Task: estimate the DFT (r2SCAN) result for calcium metagermanate perovskite in #62 (-1.5% equibiaxial strain in (100)).
Answer: lowest optical phonon at the zone centre (negative if imaginary) 153.4 cm⁻¹, mean electronic relative permittivity 4.022 and long-wavelength refractive index (mean over directions) 2.005

Task: estimate the DFT-PBEsol result for CsO4RbY2 in #187 (at the lattice parameters of CsRbLa2O4).
Answer: lowest optical phonon at the zone centre (negative if imaginary) 35.62 cm⁻¹, mean electronic relative permittivity 3.969, long-wavelength refractive index (mean over directions) 1.992 and birefringence (extraordinary less ordinary index) -0.106

Task: estimate the PET-OMat-S (machine-learned potential) result for Al2As4BGa in #160.
Answer: lowest optical phonon at the zone centre (negative if imaginary) 54.68 cm⁻¹

Q: What does DFT-PBEsol give for MoN2V in #38?
A: The lowest optical phonon at the zone centre (negative if imaginary) is 219.0 cm⁻¹, the electron-phonon coupling constant λ is 0.370 and the electrons' mean free path at 300 K is 7.383 nm.

Task: estimate the hybrid DFT (HSE06) result for AlB2FeO6 in #148 (remark: not the ground state).
Answer: lowest optical phonon at the zone centre (negative if imaginary) 247.2 cm⁻¹

Q: What does HSE06+D3(BJ) give for FScSe in #12 (at the lattice parameters of InSeF)?
A: The lowest optical phonon at the zone centre (negative if imaginary) is 80.59 cm⁻¹.

Task: estimate the DFT-PBEsol result for Mo4NbSi in #38 (+1% strain applied along the [001] axis).
Answer: lowest optical phonon at the zone centre (negative if imaginary) 97.69 cm⁻¹

Task: estimate the DFT-PBEsol result for GeNiPtSi in #26.
Answer: lowest optical phonon at the zone centre (negative if imaginary) 91.46 cm⁻¹, electron-phonon coupling constant λ 0.246 and electrons' mean free path at 300 K 10.96 nm

Task: estimate the r2SCAN+rVV10 result for C2N2SnTe2 in #2.
Answer: lowest optical phonon at the zone centre (negative if imaginary) 26.64 cm⁻¹

Q: What does DFT (LDA) give for Ag3Pt in #221?
A: The lowest optical phonon at the zone centre (negative if imaginary) is 121.4 cm⁻¹.

Task: estimate the hybrid DFT (HSE06) result for AuZn2Al6 in P-62m.
Answer: lowest optical phonon at the zone centre (negative if imaginary) 80.34 cm⁻¹

Q: What does DFT-PBEsol give for NTi4 in #221?
A: The lowest optical phonon at the zone centre (negative if imaginary) is 196.2 cm⁻¹.